Simulation summary

Compound	Symmetry	System	Functional	Remark	Result
SiMe3(OH) adsorbed on β-Si3N4(0001) with 6.0 NH2 and 6.0 NH per nm²	-	coverage 0.67 per nm², intact	r²SCAN+rVV10	not checked against measurements	E_ad (negative values indicate attraction to the surface) -0.67 eV
single tin adatom on suspended monolayer MoSe₂ (1H polytype) without defects	-	as-landed position, N_sheet = 81 with PBC	HSE06+rVV10 on r²SCAN+rVV10 geometries	-	top filled electronic level, measured from the vacuum level on the side where the atom sits -4.79 eV; lowest unoccupied level relative to vacuum on the atom side -3.82 eV
reaction Ru(C2H5)Cp(CO)2* → Ru(CH3CH)Cp(CO)2* + H* on Ru(10-15)	-	-	rev-vdW-DF2	this method missed its lab check	transition-state energy relative to the adsorbed reactant 0.69 eV; energy of the activated complex relative to the reactant in the gas phase -2.80 eV
Pca2₁ HfO₂ with 6.25% La on cation sites, compensated by vacancies on 1.56% of O sites	-	coherently strained (001) film, +2% biaxial, disorder represented by one Hf₃₀La₂O₆₃ quasirandom cell, single ferroelectric domain, 1-axis long, 3-axis parallel to the fluorite-referenced polarization	r2SCAN meta-GGA	not checked against measurements	out-of-plane d33,f of a substrate-clamped film -7.03 pm/V
zinc-blende GaAs	F-43m	vacancy of Ga, charge -3	r2SCAN meta-GGA	such values missed their lab check, which had only other elements; one k-point can split like atoms by about 0.3 eV	average change in gallium 2p binding energy from its perfect-crystal value for 12 atoms 3.9 Å from the defect center (initial-state approximation) -0.80 eV
clean (100) surface of TiN	-	inhibitor layer of benzenethiol (bound by PhSH → C6H5S* + ½ H2), slab cell with a surface area of 1.78 nm²	rev-vdW-DF2//r²SCAN+rVV10	r2SCAN+rVV10 missed its lab check on layers' densities and losses	reaction energy per added molecule from 0 to 0.6 per nm² -1.83 eV; reaction energy per added molecule from 0.6 to 1.1 per nm² -1.88 eV; reaction energy per added molecule from 1.1 to 1.7 per nm² -1.90 eV; reaction energy per added molecule from 1.7 to 2.2 per nm² -1.99 eV; reaction energy per added molecule from 2.2 to 2.8 per nm² -0.90 eV; reaction energy per added molecule from 2.8 to 3.4 per nm² -0.97 eV
MoF₅ on H-precovered Mo(110) (10.7 H/nm²)	-	lateral cell area: 1.12 nm²	rev-vdW-DF2	an adsorbed state may be short-lived	shortest molybdenum-molybdenum bond from adsorbate to surface 2.49 angstrom; shortest adsorbate-to-substrate F–Mo bond distance 2.10 angstrom; maximum Mo-F bond length within the adsorbate 2.31 angstrom
a-InGaZnO (In:Ga:Zn = 10:1:1)	-	O atom (bonded to 2 In and 1 Ga; 2.38 Å from the defect) at an O vacancy holding two H (charge 0; as two H on metals; the missing O was bonded to 2 In, 1 Ga and 1 Zn; nearest metals Ga at 2.2 Å, Zn at 2.2 Å, In at 2.2 Å, In at 2.3 Å and In at 3.6 Å)	LAK on r²SCAN geometries	such values missed their lab check; a learned potential made the glass	¹⁷O QCC (C_Q) 3.42 MHz
Rh(111) with 1.0×10¹⁴ Br/cm² on its terrace	-	etch step *RhBr2 + *Br → RhBr3(g) (the Rh is an adatom, and takes Br from the terrace), A = 0.99 nm² per surface cell	r²SCAN+rVV10	not checked against measurements; a higher saddle may lie on the way; r2SCAN+rVV10's magnetism here may be an artefact	kinetic barrier 0.38 eV
S adsorbed on clean Ni(100), coverage 1.0 nm⁻²	-	removal of one surface atom as Ni(g), A = 0.96 nm² per surface cell	RPBE//r²SCAN+rVV10	not checked against measurements; an upper bound; its electronic state is in doubt	ΔE_removal at the most favorable site found, with any ligands drawn from the surface 4.98 eV
w-AlN:In with In at 8.33% of cation sites	-	(0001) epitaxial film, +1% biaxial strain, alloy modeled by one Al₄₄In₄N₄₈ SQS	r²SCAN+rVV10	not checked against measurements	cell length a 3.170 angstrom; unit-cell edge c 5.007 angstrom
sapphire (Al₂O₃)	-	P substitutional on Al (P_{Al}), lowest formation energy configuration for each q	DD-r²SCAN	not checked against measurements	V_rel (q = -1, E_F = VBM) 10.4 Å3; Ω_rel for q = -1 with E_F at the conduction-band minimum 2.3 Å3
Si(111), with one H on each top Si atom	-	O atom (bonded to Ru, and to Si of the surface; one of 2 alike) of intact adsorbed RuO4, coverage 0.87 per nm²	r²SCAN ΔSCF on r²SCAN+rVV10 geometries	not checked against measurements; at best metastable, as a reacted form is lower; a bond of the surface opens; less sure, as electrons probably drifted into a level that the hole pulls down	O 1s binding energy minus that of O bonded to Ru in gaseous RuO₄ -3.63 eV; final-state relaxation contribution to the O 1s chemical shift from oxygen bonded to ruthenium in the free RuO₄ molecule -1.71 eV
yttrium replacing hafnium paired with a vacancy of oxygen at the 180-degree domain wall on (100) in polar orthorhombic (Pca21) Hf₀.₅Zr₀.₅O₂	-	cation-ordered with planes alternating along c, tetragonal motif reversed, polar layers in registry, wall area per complex 51 Å², charge state +1, constituents at (0, 0, 0) and (0.25, -0.25, -0.25) in the nonpolar reference structure, 3-fold site on the O sublattice	PBEsol on r²SCAN+rVV10 geometries	not checked against measurements; the defect changes its form as the wall passes; a layer can be half reversed, so the wall's places are only nominal; a lower state, in which the wall leaves or distant rows reverse, isn't counted; the wall slides freely from some places; the wall is held partway through a step, so it depends on the defects' spacing; uncorrected for its images' field, which can attract the wall	defect binding energy at the domain wall, where positive values favor binding 0.881 eV
the gas-phase reaction Al(CH2CHCH2)(N(CH3)2)2 → Al(N(CH3)2)2 + CH2CHCH2	-	-	a collision-limit estimate on PBE0-D3(BJ) with Lindemann falloff	not checked against measurements	common logarithm of an upper bound to k in s⁻¹ at 300 °C, N₂ bath gas at 100 Pa -5.4
IrAl	Pm-3m	free-standing 1.06 nm thick (110) film, 5 atomic layers, with 7.9 H atoms/nm² adsorbed in an ordered layer on the top face, 300 K, current along [001]	PBEsol + non-self-consistent spin-orbit coupling on rescaled r²SCAN geometries	not checked against measurements	ballistic conductance normalised to width 8.37 G₀/nm; ballistic conductance per unit area 0.613 ×10¹⁵ S/m²; ballistic conductance per unit area relative to bulk 1.88; (σ/τ)/(σ/τ)_bulk at equal constant τ 1.74; ballistic conductance normalized to the clean-film value in the same crystallographic direction 0.823
an isolated pair of neutral Mg and Kr atoms	-	lowest electronic state found, classical scattering by the repulsive part of the potential, Mg striking Kr at rest, by laboratory energy	scalar-relativistic r²SCAN	not checked against measurements	S_n at 129 eV 162 eV Å²; S_n at 387 eV 263 eV Å²; S_n at 1290 eV 430 eV Å²; S_n at 3870 eV 584 eV Å²
oxidation by aqueous HO₂⁻ of the Si-Si bond at a (100)-like Si(OH)₂-Si edge site of the H-terminated Si10 cage model of silicon	-	with 3 extra water molecules treated explicitly, 1 mol L⁻¹ etchant, oxidation via a multistep mechanism	PBE0-D3(BJ)/SMD//B3LYP-D4	this method missed its lab check	overall free-energy barrier ΔG‡ (25 °C, largest climb from the reactants or any earlier minimum) 41.8 kJ/mol; log10(k_Eyring/s⁻¹) per bond at 25 °C with 1 mol/L etchant 5.5
3C-SiC	-	Ag substitutional on C (Ag_{C})	r2SCAN meta-GGA	this charge state isn't settled	Ag–Si nearest-neighbour bond length for charge 0 2.30 angstrom; off-centre displacement of the Ag atom at charge 0 0.43 angstrom
single niobium adatom on suspended monolayer WS₂ (1H polytype) without defects	-	-	r²SCAN+rVV10	this method missed its lab check	saddle-point energy for passing through, measured from the free-atom limit 0.87 eV; energy of the penetration transition state referenced to bulk Nb 7.63 eV
polar orthorhombic (Pca21) Hf₀.₅Zr₀.₅O₂ with Ge on 6.25% of the cation sites	-	(111) epitaxial film, biaxial strain of -2%, alloy modelled by one Hf₁₅Zr₁₅Ge₂O₆₄ SQS, spatially uniform switching by oxygen transit through the metal planes, via Pbcm	DFT-LDA	the same calculation in r2SCAN+rVV10 missed its lab check; real films switch at far lower fields	intrinsic coercive field for forward switching, from the steepest slope of the energy path 15.8 MV/cm; intrinsic coercive field for backward switching, from the steepest slope of the energy path 14.8 MV/cm
first intermediate in the aqueous cleavage of the Si-N bond of Si(NH2)(OH)2-NH2 (a cluster model of silicon nitride) by HF with H3O⁺	-	3 further explicit waters, etchant at 1 mol/L, its parts already together, associative path; at this point: adduct	B3LYP-D4/C-PCM	-	Si–N distance to the leaving group 1.943 angstrom
InGaZnO₄ (amorphous, quench rate = 3 K/ps)	-	Zn atom (bonded to 4 O; 2.66 Å from the defect) at an O vacancy holding one H (charge +1; as H on metal; the missing O was bonded to 3 In and 1 Zn; nearest metals In at 2.1 Å, In at 2.1 Å, In at 2.5 Å, Zn at 2.7 Å and Ga at 3.1 Å)	r2SCAN meta-GGA	not checked against measurements; a learned potential made the glass; without the cell's charged background, about 0.2 eV higher per unit of positive charge; with the core hole its sign may differ	initial-state Zn 1s binding energy relative to the average for zinc in the defect-free film 0.37 eV; Zn 1s binding energy shift in the initial-state approximation, relative to the same atom without the defect 0.35 eV
antipolar Pbca phase of ZrO₂ with Mg substituted on 6.25% of the cation sites and 3.12% of the O sites vacant for charge compensation	-	fully relaxed Zr₃₀Mg₂O₆₂ supercell, one special quasi-random structure	r²SCAN+rVV10	-	average Bader charge per Mg atom 1.77 e; average Bader charge per Zr atom 2.68 e; average Bader charge per O atom -1.35 e